## Au2In [I4/mcm]
PBEsol results
mean atomic volume: 20.4 Å³/atom

## Ti4Co(100) surface [I4/m, #87], 14.0 Å film
PBEsol results
calculated band-gap energy: 0.00 eV

## HfTa2Ge2 [P4/mbm, #127]
AM05 results
remark: doubtful: it includes the strain energy of another functional's geometry
E_f: -0.50 eV atom⁻¹

## CaMgIn [Pnma, #62], neutral Ca vacancy defect (VCa), 24-atom cell, from the pure elements
MS-B86bl results
remark: doubtful: it includes the strain energy of another functional's geometry
energy of formation: 2.25 eV

## Sn4GeS5Se5, sheet
N12 results
remark: doubtful
CBM depth below vacuum: 5.43 eV

## RbAuHgS2 [P-1, #2], substitutional N impurity at the S site (NS), 1 in 12
HISS results
remark: doubtful
calculated largest gap near EF: 1.717 eV

## Hf6PtP2 [P-62m], (10-10) surface, 19.0 Å film
HSE06 results
calculated band-gap energy: 0.00 eV

## Mg4ScZn5 [P4/mmm], neutral Zn vacancy (site 2 of 3), 40-atom cell
r2SCAN results
density of states within about 0.4 eV of the Fermi energy: 0.395 states/eV per atom

## GeP, substitutional Si impurity at the P site (SiP) in a sheet, 1 in 24
HSE06 results
remark: doubtful: a missing or small moment may come from starting with too little spin, or none
vacuum work function: 5.56 eV

## Sc3Sb2Te [C2/m, #12], substitutional Sn impurity at the Sb site (SnSb), 1 in 10
r2SCAN results
substitution energy E_sub: 0.84 eV

## Ta3NbC4 [R-3m, #166], substitutional N impurity at the C site (NC) (site 4 of 5), 12.5% N
PBEsol results
density of states within about 0.4 eV of the Fermi energy: 0.340 states/eV per atom

## Rb3KSn2I12 [P1, #1]
r2SCAN results
remark: doubtful
directionally averaged hole effective mass (harmonic mean): 1.626 mₑ